Computed values

Mo adatom on pseudomorphic 2 ML Cu/Ru(0001) by transition-state theory on r2SCAN+rVV10 (remark: not checked against measurements; a lower site may have been missed; the adatom is metastable, as it's lower once it enters or rearranges the surface; functionals disagree on its spin; the added element's arrangement is assumed; only a scale, as the barrier is under 3 kT) → single-path hopping rate in the most favorable direction at 25 °C 2.3e+12 s⁻¹, single-path hopping rate in the most favorable direction at 100 °C 2.6e+12 s⁻¹, single-path hopping rate in the most favorable direction at 250 °C 2.9e+12 s⁻¹, single-path hopping rate in the most favorable direction at 400 °C 3.1e+12 s⁻¹
a single Rh adatom on Rh(111) with Cr in a quarter of its top layer by transition-state theory on RPBE with PBEsol's prefactor (remark: not checked against measurements; the program warned about an electronic state; the added element's arrangement is assumed) → single-path hopping rate in the most favorable direction at 25 °C 26000 s⁻¹, single-path hopping rate in the most favorable direction at 100 °C 1e+06 s⁻¹, single-path hopping rate in the most favorable direction at 250 °C 6.4e+07 s⁻¹, single-path hopping rate in the most favorable direction at 400 °C 6.5e+08 s⁻¹
Ru monomer on Cu(100) with a quarter of the first-layer atoms replaced by Si by transition-state theory on r2SCAN+rVV10 (remark: not checked against measurements; the adatom is metastable, as it's lower once it enters or rearranges the surface; functionals disagree on its spin; the added element's arrangement is assumed) → single-path hopping rate in the most favorable direction at 25 °C 1.6e-13 s⁻¹, single-path hopping rate in the most favorable direction at 100 °C 2e-08 s⁻¹, single-path hopping rate in the most favorable direction at 250 °C 0.013 s⁻¹, single-path hopping rate in the most favorable direction at 400 °C 23 s⁻¹
Rh/Rh(2 ML)/Ir(111) (single adatom, pseudomorphic film) by transition-state theory on PBEsol (remark: not checked against measurements; functionals disagree on its spin; the added element's arrangement is assumed) → single-path hopping rate in the most favorable direction at 25 °C 1.2e+08 s⁻¹, single-path hopping rate in the most favorable direction at 100 °C 9.1e+08 s⁻¹, single-path hopping rate in the most favorable direction at 250 °C 9e+09 s⁻¹, single-path hopping rate in the most favorable direction at 400 °C 3.2e+10 s⁻¹
N_1 on monolayer MoS₂ by transition-state theory on r2SCAN+rVV10 (remark: this method missed its lab check on barriers; the adatom is metastable, as it's lower once it enters or rearranges the surface) → single-path hopping rate in the most favorable direction at 25 °C 9.9e-08 s⁻¹, single-path hopping rate in the most favorable direction at 100 °C 0.00085 s⁻¹, single-path hopping rate in the most favorable direction at 250 °C 26 s⁻¹, single-path hopping rate in the most favorable direction at 400 °C 8200 s⁻¹
single W adatom on W(110) at −3% biaxial strain by transition-state theory on r2SCAN+rVV10 (remark: not checked against measurements) → single-path hopping rate in the most favorable direction at 25 °C 0.00018 s⁻¹, single-path hopping rate in the most favorable direction at 100 °C 0.29 s⁻¹, single-path hopping rate in the most favorable direction at 250 °C 1300 s⁻¹, single-path hopping rate in the most favorable direction at 400 °C 140000 s⁻¹
a single Ir adatom on Co(0001) under 3% of biaxial tension by transition-state theory on RPBE (remark: not checked against measurements) → single-path hopping rate in the most favorable direction at 25 °C 5.2e+09 s⁻¹, single-path hopping rate in the most favorable direction at 100 °C 1.7e+10 s⁻¹, single-path hopping rate in the most favorable direction at 250 °C 6.8e+10 s⁻¹
single W adatom on a pseudomorphic W monolayer on Mo(110) by transition-state theory on RPBE with r2SCAN+rVV10's prefactor (remark: not checked against measurements; the added element's arrangement is assumed) → single-path hopping rate in the most favorable direction at 25 °C 0.0016 s⁻¹, single-path hopping rate in the most favorable direction at 100 °C 1.7 s⁻¹, single-path hopping rate in the most favorable direction at 250 °C 4600 s⁻¹, single-path hopping rate in the most favorable direction at 400 °C 370000 s⁻¹
Ru monomer on Os(0001) by transition-state theory on RPBE with r2SCAN+rVV10's prefactor (remark: the same calculation in r2SCAN+rVV10 missed its lab check on barriers; functionals disagree on its spin) → single-path hopping rate in the most favorable direction at 25 °C 450 s⁻¹, single-path hopping rate in the most favorable direction at 100 °C 42000 s⁻¹, single-path hopping rate in the most favorable direction at 250 °C 7.6e+06 s⁻¹, single-path hopping rate in the most favorable direction at 400 °C 1.3e+08 s⁻¹
one fluorine atom adsorbed on the bare (001) face of β-phase Mo₂N by transition-state theory on rev-vdW-DF2 (remark: the same calculation in r2SCAN+rVV10 missed its lab check on barriers) → single-path hopping rate in the most favorable direction at 25 °C 5.6e+06 s⁻¹, single-path hopping rate in the most favorable direction at 100 °C 8.2e+07 s⁻¹, single-path hopping rate in the most favorable direction at 250 °C 1.8e+09 s⁻¹, single-path hopping rate in the most favorable direction at 400 °C 9.9e+09 s⁻¹
F monomer on Ag(111) by transition-state theory on PBEsol with r2SCAN+rVV10's prefactor (remark: the same calculation in r2SCAN+rVV10 missed its lab check on barriers; only a scale, as the barrier is under 3 kT) → single-path hopping rate in the most favorable direction at 250 °C 2.8e+11 s⁻¹, single-path hopping rate in the most favorable direction at 400 °C 5e+11 s⁻¹
W monomer on Ta(110) with a quarter of the first-layer atoms replaced by Sn by transition-state theory on r2SCAN+rVV10 (remark: not checked against measurements; a lower route may have been missed; the added element's arrangement is assumed) → single-path hopping rate in the most favorable direction at 25 °C 5.6e-21 s⁻¹, single-path hopping rate in the most favorable direction at 100 °C 2.3e-14 s⁻¹, single-path hopping rate in the most favorable direction at 250 °C 8.1e-07 s⁻¹, single-path hopping rate in the most favorable direction at 400 °C 0.012 s⁻¹
Cu monomer on Al(111) by transition-state theory on RPBE with r2SCAN+rVV10's prefactor (remark: the same calculation in r2SCAN+rVV10 missed its lab check on barriers; only a scale, as the barrier is under 3 kT) → single-path hopping rate in the most favorable direction at 25 °C 7.3e+11 s⁻¹, single-path hopping rate in the most favorable direction at 100 °C 9.4e+11 s⁻¹, single-path hopping rate in the most favorable direction at 250 °C 1.2e+12 s⁻¹, single-path hopping rate in the most favorable direction at 400 °C 1.5e+12 s⁻¹
a single Cu adatom on Ge(100)-(2×1), with one H on each dimer atom by transition-state theory on r2SCAN+rVV10 (remark: this method missed its lab check on barriers; the adatom is metastable, as it's lower once it enters or rearranges the surface; the prefactor is assumed, and may be tenfold off; only a scale, as the barrier is under 3 kT) → single-path hopping rate in the most favorable direction at 250 °C 9e+10 s⁻¹, single-path hopping rate in the most favorable direction at 400 °C 1.8e+11 s⁻¹